Computed values

TiAl (P4/mmm, #123), L1₀ lattice, pulled along [110], remaining stresses relaxed; r2SCAN meta-GGA (remark: not checked against measurements; in r2SCAN an instability sets in before the peak); engineering tensile strain at peak stress 13.9 %